First-principles data

Formula & Space group & System & Method & Remark & Density of states within about 0.4 eV of the Fermi energy [states/eV per atom] \\
\hline
ordered RhAs$_{0.5}$Sb$_{0.5}$ & #14 & - & DFT (r2SCAN) & - & 0.446 \\
SrPtZn & #194 & indium at the zinc position, 1-in-8 replacement & DFT (r2SCAN) & doubtful & 0.357 \\
LaAgZn$_{2}$ & #225 & neutral zinc vacancy, 32 atoms/cell & DFT (PBEsol) & - & 0.519 \\
orthorhombic Cu$_{3}$AsS$_{4}$ & - & indium at the copper position (site 2 of 2), 1-in-12 replacement & DFT (r2SCAN) & - & 0.335 \\